Computed values

TASK predicts that near-interface oxygen vacancy in a-Al2O3/a-InGa3Zn2O8 (z = 3.9 Å into a-InGa3Zn2O8 (z = 0 at interface 2), bonding neighbors: 2 Ga, 1 Zn) (remark: one site in one model; a lower structure may be missing; the same calculation in HSE06 missed its lab check) has a U_eff (q = +1) of -1.23 eV.
HSE06 hybrid DFT predicts that oxygen vacancy (V_O) in the vicinity of the GeO2/Ge(001) interface (distance to interface 2 = 4.9 Å, in a-GeO2, Ge coordination number 2) (remark: one site in one model; this method missed its lab check) has a U_eff (q = -1) of -0.90 eV.